Formula; System; Method; Distance of the cadmium atom from its nominal lattice position [angstrom]
zinc-blende GaAs; Cd substitutional on Ga, charge state -1; r²SCAN; 0.00